Calculations on the NiSi(010) surface step CH3CHCH2N(CH3)CH3(ad) → CH3CHCHN(CH3)CH3(ad) + H(ad) (Ni/Si-terminated, cell edges b < a < c) with harmonic transition-state theory on optB88-vdW//rev-vdW-DF2 (remark: the same calculation in rev-vdW-DF2 missed its lab check on barriers; a much lower path may exist) yield a log10 k_fwd (s⁻¹) at 200 °C of 2.8, a log10 k_fwd (s⁻¹) at 300 °C of 4.9, a log10 k_fwd (s⁻¹) at 400 °C of 6.4 and a log10 of the reverse reaction rate per site in s⁻¹ at unit coverages and 300 °C of 5.9.
Calculations on N2H4* + Cl* → NH2NH* + HCl* on Mo(110) predosed to 5.3 Cl per nm² (1.12 nm² surface supercell) with harmonic transition-state theory on RPBE//rev-vdW-DF2 (remark: the layer rearranges into a higher form than its reference, and a lower one may exist) yield a log10 of the site-normalized forward rate constant in s⁻¹ at unit coverages, 200 °C of 4.1, a log10 of the site-normalized forward rate constant in s⁻¹ at unit coverages, 300 °C of 5.8 and a log10 of the site-normalized forward rate constant in s⁻¹ at unit coverages, 400 °C of 7.1.
Calculations on the dissociation of adsorbed Co(CO)4 into adsorbed Co(CO)3 and CO on the Co/Si-terminated CoSi(100) surface bearing 2.6 N(CH3)2 per nm² (1.17 nm² surface supercell) with harmonic transition-state theory on r2SCAN+rVV10//rev-vdW-DF2 (remark: the same calculation in rev-vdW-DF2 missed its lab check on clean surfaces' barriers; the energy of spin polarization is rev-vdW-DF2's; an adsorbed state may be short-lived; it may split as it lands; the barrier may be too high, as the path starts above the reactants' lowest state; the saddle is mainly another motion than the bond's breaking; the slab's lower magnetic state isn't used; may be too fast, as any rise to the separated fragments isn't counted) yield a log10 k_fwd (s⁻¹) at 200 °C of 8.3, a log10 k_fwd (s⁻¹) at 300 °C of 9.0 and a log10 k_fwd (s⁻¹) at 400 °C of 9.5.
With harmonic transition-state theory on r2SCAN+rVV10//rev-vdW-DF2, we obtain for acac(ads) → CH3CCHC(CH3)O(ads) + O(ads) on Al-terminated NiAl(100) (acac: acetylacetonate) (remark: the same calculation in rev-vdW-DF2 missed its lab check on barriers) a log10 k_fwd (s⁻¹) at 200 °C of 10.5, a log10 k_fwd (s⁻¹) at 300 °C of 11.0, a log10 k_fwd (s⁻¹) at 400 °C of 11.3 and a log10 of the reverse reaction rate per site in s⁻¹ at unit coverages and 300 °C of 0.8.
Calculations on CH3CH(CH3)OH* → CH3C(CH3)OH* + H* on Ru(0001) precovered with 2.9 tmm nm⁻² (1.02 nm² cell, tmm: trimethylenemethane) with harmonic transition-state theory on optB88-vdW//rev-vdW-DF2 (remark: the same calculation in rev-vdW-DF2 missed its lab check on clean surfaces' barriers; may be too fast, as any rise to the separated fragments isn't counted) yield a log10 k_fwd (s⁻¹) at 200 °C of -4.6, a log10 k_fwd (s⁻¹) at 300 °C of -2.0, a log10 k_fwd (s⁻¹) at 400 °C of -0.2 and a log10 of the reactive uptake coefficient at 300 °C, excluding site blocking by the layer of -14.0.
With harmonic transition-state theory on r2SCAN+rVV10//rev-vdW-DF2, we obtain for the reaction Al(Me-amd)(C2H5)* → Al(C2H5)* + Me-amd* on Al/Cu-terminated θ-CuAl2(101) (Me-amd: N,N'-dimethylacetamidinate) (remark: the same calculation in rev-vdW-DF2 missed its lab check on barriers; DFT didn't follow the whole path) a log10 k_fwd (s⁻¹) at 200 °C of 4.5, a log10 k_fwd (s⁻¹) at 300 °C of 5.9, a log10 k_fwd (s⁻¹) at 400 °C of 6.9 and a log10 of the reverse reaction rate per site in s⁻¹ at unit coverages and 300 °C of 9.3.
Calculations on TaCl5(a) → TaCl4(a) + Cl(a) on Al-terminated Al3Ta(110) predosed to a coverage of 4.3 I atoms/nm² (1.4 nm² surface supercell) with harmonic transition-state theory on RPBE//rev-vdW-DF2 (remark: the reactant is unbound in this method, so this means little) yield a log10 k_fwd (s⁻¹) at 200 °C of -0.2, a log10 k_fwd (s⁻¹) at 300 °C of 2.1 and a log10 k_fwd (s⁻¹) at 400 °C of 3.7.
With harmonic transition-state theory on RPBE//rev-vdW-DF2, we obtain for SiH3OCH(CH3)2* dissociation into CH3CH(CH3)O* and SiH3* on the Si/Ti-terminated Ti5Si3(0001) surface (remark: the program warned about an electronic state; the barrier may be too low, as DFT didn't follow the whole path; it probably has a faster way to split) a log10 k_fwd (s⁻¹) at 200 °C of 10.4, a log10 k_fwd (s⁻¹) at 300 °C of 10.9, a log10 k_fwd (s⁻¹) at 400 °C of 11.3, a log10 of the reverse reaction rate per site in s⁻¹ at unit coverages and 300 °C of 2.3 and a log10 of the reactive uptake coefficient per gas-surface collision at T = 300 °C of 0.0.
Calculations on H2* dissociation to 2 H* on CH2CHCH2/Ir(211) at a coverage of 1.8 CH2CHCH2/nm² (1.09 nm² surface supercell) with harmonic transition-state theory on optB88-vdW//rev-vdW-DF2 (remark: the same calculation in rev-vdW-DF2 missed its lab check on clean surfaces' barriers; it may split as it lands; the saddle is mainly another motion than the bond's breaking) yield a log10 k_fwd (s⁻¹) at 200 °C of 9.4, a log10 k_fwd (s⁻¹) at 300 °C of 9.8 and a log10 k_fwd (s⁻¹) at 400 °C of 10.1.
Calculations on the elementary step CH3CNHCH2* → CH3CNHCH* + H* at the Co/Si-terminated (110) surface of CoSi2 with harmonic transition-state theory on rev-vdW-DF2 (remark: this method missed its lab check on barriers) yield a log10 k_fwd (s⁻¹) at 200 °C of 7.4, a log10 k_fwd (s⁻¹) at 300 °C of 8.6, a log10 k_fwd (s⁻¹) at 400 °C of 9.4 and a log10 of the reverse reaction rate per site in s⁻¹ at unit coverages and 300 °C of 9.1.
Calculations on the reaction CH3CCH2N(CH3)CH3* → N(CH3)2* + CH3CCH2* on Al-terminated Ni2Al3(10-11) with harmonic transition-state theory on optB88-vdW//rev-vdW-DF2 (remark: the same calculation in rev-vdW-DF2 missed its lab check on barriers) yield a log10 k_fwd (s⁻¹) at 200 °C of 8.3, a log10 k_fwd (s⁻¹) at 300 °C of 9.5, a log10 k_fwd (s⁻¹) at 400 °C of 10.3 and a log10 of the reverse reaction rate per site in s⁻¹ at unit coverages and 300 °C of 2.1.
With harmonic transition-state theory on RPBE//rev-vdW-DF2, we obtain for the reaction Al(N(CH3)2)3Cl* → Al(N(CH3)2)2Cl* + N(CH3)2* on Al/Cu-terminated η2-CuAl(001) (axes b < c < a) (remark: DFT didn't follow the whole path) a log10 k_fwd (s⁻¹) at 200 °C of 6.0, a log10 k_fwd (s⁻¹) at 300 °C of 7.3, a log10 k_fwd (s⁻¹) at 400 °C of 8.2 and a log10 of the reverse reaction rate per site in s⁻¹ at unit coverages and 300 °C of 1.7.
Calculations on the formation of MoO* and H2O* from MoO(OH)* and H* on Si-terminated MoSi2(10-11) (hexagonal phase) with harmonic transition-state theory on r2SCAN+rVV10//rev-vdW-DF2 (remark: the same calculation in rev-vdW-DF2 missed its lab check on barriers; the saddle is only one stage's, and another may be higher; the barrier may be far too high, as the path may not begin at the reactant's lowest pose; DFT didn't follow the whole path) yield a log10 of the site-normalized forward rate constant in s⁻¹ at unit coverages, 200 °C of -8.6, a log10 of the site-normalized forward rate constant in s⁻¹ at unit coverages, 300 °C of -4.7, a log10 of the site-normalized forward rate constant in s⁻¹ at unit coverages, 400 °C of -2.0 and a log10 of the reverse reaction rate per site in s⁻¹ at unit coverages and 300 °C of 9.2.
Calculations on the reaction Rh(acac)(cod)* → Rh(cyclo[CCH2CH2CHCHCH2CH2CH])(acac)* + H* on Rh(211) precovered with 11.2 B per nm² (1.78 nm² cell, acac: acetylacetonate, cod: 1,5-cyclooctadiene) with harmonic transition-state theory on RPBE//rev-vdW-DF2 (remark: the surface itself rearranges; may be too fast, as any rise to the separated fragments isn't counted; the reactant is unbound in this method, so this means little) yield a log10 k_fwd (s⁻¹) at 200 °C of 3.4, a log10 k_fwd (s⁻¹) at 300 °C of 5.1 and a log10 k_fwd (s⁻¹) at 400 °C of 6.3.
With harmonic transition-state theory on r2SCAN+rVV10//rev-vdW-DF2, we obtain for the reaction Ru(acac)2(CO)2* → Ru(acac)(CO)2* + acac* on Al/Ru-terminated RuAl(110) (acac: acetylacetonate) (remark: the same calculation in rev-vdW-DF2 missed its lab check on barriers; DFT didn't follow the whole path; the slab's lower magnetic state isn't used) a log10 k_fwd (s⁻¹) at 200 °C of 4.6, a log10 k_fwd (s⁻¹) at 300 °C of 6.2, a log10 k_fwd (s⁻¹) at 400 °C of 7.2, a log10 of the reverse reaction rate per site in s⁻¹ at unit coverages and 300 °C of -6.6 and a log10 of the reactive uptake coefficient per gas-surface collision at T = 300 °C of 0.0.
Calculations on the TiSi2(131) surface step CHOH(ad) → HCO(ad) + H(ad) (Strukturbericht C54, Si/Ti-terminated, cell edges a < b < c) with harmonic transition-state theory on optB88-vdW//rev-vdW-DF2 (remark: the same calculation in rev-vdW-DF2 missed its lab check on barriers) yield a log10 k_fwd (s⁻¹) at 200 °C of 8.2, a log10 k_fwd (s⁻¹) at 300 °C of 9.0, a log10 k_fwd (s⁻¹) at 400 °C of 9.6 and a log10 of the reverse reaction rate per site in s⁻¹ at unit coverages and 300 °C of 1.1.
With harmonic transition-state theory on RPBE//rev-vdW-DF2, we obtain for NH3(a) → NH2(a) + H(a) on Si-terminated TaSi2(10-12) predosed to a coverage of 7.9 N atoms/nm² (1.53 nm² surface supercell) (remark: the surface itself rearranges; the barrier may be too high, as the path starts above the reactants' lowest state; the layer rearranges into a higher form than its reference, and a lower one may exist; the search may have missed a lower arrangement of the layer; may include a further rebuilding of the surface) a log10 k_fwd (s⁻¹) at 200 °C of -0.1, a log10 k_fwd (s⁻¹) at 300 °C of 2.2, a log10 k_fwd (s⁻¹) at 400 °C of 3.8 and a log10 of the reverse reaction rate per site in s⁻¹ at unit coverages and 300 °C of -5.2.
With harmonic transition-state theory on RPBE//rev-vdW-DF2, we obtain for the reaction AlH* → Al* + H* on Al-terminated D023-ZrAl3(110) a log10 k_fwd (s⁻¹) at 200 °C of 9.0, a log10 k_fwd (s⁻¹) at 300 °C of 9.7, a log10 k_fwd (s⁻¹) at 400 °C of 10.2 and a log10 of the reverse reaction rate per site in s⁻¹ at unit coverages and 300 °C of 8.1.
Calculations on the reaction SiH4* → SiH3* + H* on Si-terminated NbSi2(10-12) precovered with 7.8 CH3 per nm² (1.53 nm² cell) with harmonic transition-state theory on optB88-vdW//rev-vdW-DF2 (remark: the same calculation in rev-vdW-DF2 missed its lab check on clean surfaces' barriers; the surface itself rearranges; the layer rearranges into a higher form than its reference, and a lower one may exist; may include a further rebuilding of the surface) yield a log10 k_fwd (s⁻¹) at 200 °C of 13.0, a log10 k_fwd (s⁻¹) at 300 °C of 13.1, a log10 k_fwd (s⁻¹) at 400 °C of 13.1 and a log10 of the reverse reaction rate per site in s⁻¹ at unit coverages and 300 °C of 7.6.
Calculations on Si3H8(a) → SiH3SiH2SiH2(a) + H(a) on Si-terminated t-WSi2(112) predosed to a coverage of 6.4 Br atoms/nm² (1.24 nm² surface supercell) with harmonic transition-state theory on optB88-vdW//rev-vdW-DF2 (remark: the same calculation in rev-vdW-DF2 missed its lab check on clean surfaces' barriers; the surface itself rearranges; the layer has a lower arrangement that the search missed; the layer rearranges into a higher form than its reference, and a lower one may exist; the saddle is mainly another motion than the bond's breaking) yield a log10 k_fwd (s⁻¹) at 200 °C of -3.2, a log10 k_fwd (s⁻¹) at 300 °C of -0.7 and a log10 k_fwd (s⁻¹) at 400 °C of 1.1.
Calculations on the reaction Mo((CH3)3CN)2(N(CH3)2)2* → Mo((CH3)3CN)(N(CH3)2)2* + (CH3)3CN* on Si-terminated Mo5Si3(110) with harmonic transition-state theory on rev-vdW-DF2 (remark: this method missed its lab check on barriers) yield a log10 k_fwd (s⁻¹) at 200 °C of 1.4, a log10 k_fwd (s⁻¹) at 300 °C of 3.1, a log10 k_fwd (s⁻¹) at 400 °C of 4.2, a log10 of the reverse reaction rate per site in s⁻¹ at unit coverages and 300 °C of -10.7 and a log10 of the reactive uptake coefficient per gas-surface collision at T = 300 °C of -0.7.
Calculations on the elementary step HfF4* → HfF3* + F* at the Hf/N-terminated (100) surface of HfN with harmonic transition-state theory on optB88-vdW//rev-vdW-DF2 (remark: the same calculation in rev-vdW-DF2 missed its lab check on barriers) yield a log10 k_fwd (s⁻¹) at 200 °C of 0.3, a log10 k_fwd (s⁻¹) at 300 °C of 2.5, a log10 k_fwd (s⁻¹) at 400 °C of 4.1, a log10 of the reverse reaction rate per site in s⁻¹ at unit coverages and 300 °C of 4.9 and a log10 of the reactive uptake coefficient per gas-surface collision at T = 300 °C of 0.0.
Calculations on the elementary step CH2CHC* + * → CHCHC* + H* on Pt(111) with harmonic transition-state theory on RPBE//rev-vdW-DF2 yield a log10 k_fwd (s⁻¹) at 200 °C of 1.6, a log10 k_fwd (s⁻¹) at 300 °C of 3.6, a log10 k_fwd (s⁻¹) at 400 °C of 5.1 and a log10 of the reverse reaction rate per site in s⁻¹ at unit coverages and 300 °C of 6.7.
Calculations on the elementary step SiICH3* → CH3* + SiI* over silicon-terminated ZrSi2(021) indexed with c < a < b with harmonic transition-state theory on RPBE//rev-vdW-DF2 yield a log10 k_fwd (s⁻¹) at 200 °C of -1.9, a log10 k_fwd (s⁻¹) at 300 °C of 0.6, a log10 k_fwd (s⁻¹) at 400 °C of 2.3 and a log10 of the reverse reaction rate per site in s⁻¹ at unit coverages and 300 °C of -4.1.
Calculations on the reaction Mo(NH)I3* → Mo(HI)NI2* on Mo/N-terminated β-Mo2N(001) with harmonic transition-state theory on rev-vdW-DF2 (remark: this method missed its lab check on barriers; the program warned about an electronic state; only an estimate, as no saddle converged) yield a log10 k_fwd (s⁻¹) at 200 °C of -11.5, a log10 k_fwd (s⁻¹) at 300 °C of -6.9 and a log10 k_fwd (s⁻¹) at 400 °C of -3.6.